| Formula | Space group | Case | Functional | Remark | Result |
|---|---|---|---|---|---|
| α-cristobalite SiO2(101) with 4.9 Si-H per nm² | - | etch step (*O)3SiH + H2O(g) → (*O)2SiH(OH) + *OH (H2O breaking the Si-O back bond), 1.63 nm² cell | r2SCAN+rVV10 | - | theoretical gap of the thin slab with its surface states (before the step) 7.39 eV; theoretical gap of the thin slab with its surface states (at the transition state) 6.67 eV; theoretical gap of the thin slab with its surface states (with the products adsorbed) 7.07 eV |
| amorphous multicomponent oxide with In, Ga and Zn cations in a mole ratio of 1:4:1 | - | O atom (bonded to 1 In and 2 Ga; 3.51 Å from the defect) at interstitial H (charge +1; as a hydroxyl; nearest metals Zn at 2.4 Å, In at 2.7 Å, In at 2.8 Å, Zn at 2.9 Å and Ga at 3.2 Å) | LAK on r2SCAN geometries | such values missed their lab check; a learned potential made the glass | quadrupole coupling C_Q of ¹⁷O 4.87 MHz |
| adatom of Al on the Se face of free-standing Janus 2H-WSSe monolayer | - | - | r2SCAN+rVV10 | not checked against measurements | formation energy when neutral (from fcc Al) 2.81 eV |
| amorphous In-Ga-Zn oxide (In:Ga:Zn = 4:1:1) | - | In atom (bonded to 5 O; 3.99 Å from the defect) at an O vacancy with one H 3.6 Å away (charge -1; as H on metal; the missing O was bonded to 2 In, 1 Ga and 1 Zn; the metals nearest to the vacant site are Zn at 1.8 Å, In at 1.8 Å, Zn at 2.5 Å, In at 2.7 Å and In at 3.5 Å) | r²SCAN | such values missed their lab check, which had only other elements; a learned potential made the glass; it may ionize in a larger cell; metals trap two of the electrons, and in HSE06 such forms are almost never as stable as charge +1 | quadrupole coupling C_Q of ¹¹⁵In -258 MHz; field-gradient asymmetry η 0.86 |
| tellurobismuthite (bismuth(III) telluride) | - | magnesium at an interstitial site | r2SCAN+rVV10 with HSE06 band edges | a further charge may be stable; a lower state may be missing; this method missed its lab check | highest stable charge 2 e; lowest stable charge 0.00 e |
| amorphous In-Ga-Zn oxide (In:Ga:Zn = 2:1:3) | - | Zn atom (bonded to 4 O; 3.98 Å from the defect) at interstitial H (charge -1; as a hydroxyl; nearest metals Zn at 2.4 Å, Zn at 2.5 Å, Ga at 2.5 Å, In at 2.8 Å and Ga at 3.0 Å) | r²SCAN | not checked against measurements; a learned potential made the glass; metals trap two of the electrons, and in HSE06 such forms are almost never as stable as charge +1; includes a lasting rearrangement of the glass; without the cell's charged background, about 0.2 eV higher per unit of positive charge; with the core hole its sign may differ | initial-state Zn 1s binding-energy shift (relative to its element's mean in the defect-free film) -0.10 eV; initial-state Zn 1s binding-energy shift (relative to the same atom without the defect) 0.00 eV |
| F-terminated m-HfO2(-111) (18.3 F nm⁻²) | - | O atom (bonded to C, and to Hf of the surface) of intact adsorbed W(CO)6, coverage 0.76 per nm² | r2SCAN on r2SCAN+rVV10 geometries | the surface is metastable, as it has a lower form; a bond of the surface opens | Bader charge of O (ground state) -1.22 e; Bader charge of O (with the core hole, counting its charge) -0.75 e; adsorbate's gain of Bader electrons with the core hole (which overstates the charge transfer) 0.08 |
| single interstitial In atom in a-Y2O3 | - | charge 0, mean over cells' lowest sites | r²SCAN | a learned potential made the glass | Bader charge of In 0.17 e; net spin moment 1 μB |
| NH2(ads) on Ru(10-15) precovered with cyclopentadienyl (Cp) groups at 1.8 per nm² | - | 1.69 nm² cell | optB88-vdW//rev-vdW-DF2 | the same calculation in rev-vdW-DF2 missed its lab check on clean surfaces | formation energy (against NH3(g) and H2(g)) -1.11 eV |
| germanium | - | monovacancy complexed with substitutional sulfur, at the measured lattice, charge -1, spin 1/2, about Cs symmetry, nucleus: Ge with 4 Ge at 2.45 to 2.51 Å, 4.44 Å from the atom with the most spin, mean of 2 alike | r2SCAN on HSE06 geometries | probably depends on the cell's size; sensitive to the k-mesh | net spin on the atom (in its Voronoi cell) 0.015 electrons |
| amorphous multicomponent oxide with In, Ga and Zn cations in a mole ratio of 1:1:4 | - | O atom (bonded to 1 In, 1 Ga and 2 Zn; 3.54 Å from the defect) at an O vacancy holding two H (charge +2; as one H on metal and a hydroxyl; the missing O was bonded to 2 In and 2 Zn; nearest metals In at 1.9 Å, Zn at 2.1 Å, Zn at 2.2 Å, Ga at 3.1 Å and In at 3.2 Å) | HSE06 on r2SCAN geometries | such values missed their lab check; a learned potential made the glass | quadrupole coupling C_Q of ¹⁷O 2.07 MHz |
| non-crystalline Ga2O3 | - | O atom (bonded to 3 Ga; 2.80 Å from the defect) at interstitial H (charge +1; as a hydroxyl; nearest metals Ga at 2.5 Å, Ga at 2.5 Å, Ga at 2.8 Å, Ga at 2.9 Å and Ga at 3.2 Å) | r²SCAN | not checked against measurements; a learned potential made the glass; includes a lasting rearrangement of the glass; without the cell's charged background, about 0.2 eV higher per unit of positive charge; with the core hole its sign may differ | initial-state O 1s binding-energy shift (relative to its element's mean in the defect-free film) 0.10 eV; initial-state O 1s binding-energy shift (relative to the same atom without the defect) 0.17 eV |
| BN | F-43m | (111) surface, 18.8 Å slab, with a stepped cut in a cell of 5.11 × 5.11 Å at 60° | r²SCAN | may depend on the slab's thickness; the slab has begun to turn into another phase; may be a surface state | depth of the highest filled level below the vacuum level (the lower of its 2 distinct values) 2.11 eV; depth of the highest filled level below the vacuum level (the higher of its 2 distinct values) 3.77 eV |
| barium and tantalum co-doped HfO2, monoclinic P21/c polymorph, 3.12% and 6.25% of cation sites respectively | - | stress-free, one quasi-random Hf29Ta2BaO64 cell | GGA-PBEsol | not checked against measurements | mean optical permittivity 5.04 |
| monoclinic ZrO2 | P21/c | La on Zr's site, charge +2, spin 3/2, about C1 symmetry, nucleus: O with 3 Zr at 2.09 to 2.27 Å and 1 O at 2.31 Å, 8.04 Å from the atom with the most spin | r2SCAN on HSE06 geometries | a lower, rearranged state exists | quadrupole coupling eQVzz/h of ¹⁷O -6.56 MHz; net spin on the atom (in its Voronoi cell) 0.408 electrons |
| CH3 adsorbed on Mo(110) precovered with 8.9 Cl per nm² | - | 1.12 nm² cell | RPBE//rev-vdW-DF2 | the same calculation in rev-vdW-DF2 missed its lab check on clean surfaces; the layer rearranges into a higher form than its reference, and a lower one may exist | adsorption energy (negative if bound) -0.15 eV; change in adsorption energy from the clean surface (positive if weaker) 1.89 eV |